HSE06 on r2SCAN geometries gives the O atom (of those within 4 Å) whose 1s level changes most at an O vacancy (charge +2) in amorphous InGaZnO_x (In/Ga/Zn molar ratio 1/3/2) (remark: such values missed their lab check; a learned potential made the glass; some sites include a lasting rearrangement of the glass) a mean magnitude of the ¹⁷O quadrupolar coupling constant C_Q over 33 sites of 4.46 MHz, a ¹⁷O NMR quadrupolar coupling magnitude abs(C_Q), lowest of 33 sites of 1.90 MHz, a ¹⁷O NMR quadrupolar coupling magnitude abs(C_Q), highest of 33 sites of 7.25 MHz and a ¹⁷O C_Q magnitude std. dev. (1σ, 33 sites) of 1.41 MHz. LAK on r2SCAN geometries gives the O atom (of those within 4 Å) whose 1s level changes most at interstitial H (charge -1) in amorphous form of InGaZnO4 (remark: such values missed their lab check; a learned potential made the glass; some sites aren't minima in HSE06; some sites include a lasting rearrangement of the glass; most sites probably have a lower form) a mean abs(C_Q) of ¹⁷O bonded to 1 In and 2 Ga (4 sites) of 4.63 MHz and a ¹⁷O NQCC magnitude abs(C_Q), averaged over the 5 sites where it is bonded to 1 In, 1 Ga and 1 Zn of 4.15 MHz. r2SCAN meta-GGA gives the O atom (of those within 4 Å) whose 1s level changes most at an O vacancy (charge 0) in amorphous In-Ga-Zn oxide (In:Ga:Zn = 4:2:3) (remark: such values missed their lab check; a learned potential made the glass; some sites may ionize in a larger cell; some sites include a lasting rearrangement of the glass) a mean magnitude of the ¹⁷O quadrupolar coupling constant C_Q over 23 sites of 3.27 MHz, a ¹⁷O NMR quadrupolar coupling magnitude abs(C_Q), lowest of 23 sites of 1.69 MHz, a ¹⁷O NMR quadrupolar coupling magnitude abs(C_Q), highest of 23 sites of 5.13 MHz, a ¹⁷O C_Q magnitude std. dev. (1σ, 23 sites) of 1.07 MHz, a ¹⁷O NQCC magnitude abs(C_Q), averaged over the 3 sites where it is bonded to 2 In, 1 Ga and 1 Zn of 2.14 MHz and a mean abs(C_Q) of ¹⁷O bonded to 3 In and 1 Zn (4 sites) of 2.45 MHz. HSE06 on r2SCAN geometries predicts that the O atom (of those within 4 Å) whose 1s level changes most at an O vacancy holding one H (charge -1; with two electrons trapped on metals) in a-In-Zn-O (cation ratio In:Zn = 1:1) (remark: such values missed their lab check; a learned potential made the glass; most sites may ionize in a larger cell; some sites aren't minima in HSE06; most sites are probably less stable than at charge +1) has a mean magnitude of the ¹⁷O quadrupolar coupling constant C_Q over 18 sites of 3.17 MHz, a ¹⁷O NMR quadrupolar coupling magnitude abs(C_Q), lowest of 18 sites of 2.00 MHz, a ¹⁷O NMR quadrupolar coupling magnitude abs(C_Q), highest of 18 sites of 5.14 MHz, a ¹⁷O C_Q magnitude std. dev. (1σ, 18 sites) of 0.81 MHz, a mean abs(C_Q) of ¹⁷O bonded to 2 In and 2 Zn (8 sites) of 3.02 MHz and a mean abs(C_Q) of ¹⁷O bonded to 3 In and 1 Zn (3 sites) of 2.82 MHz.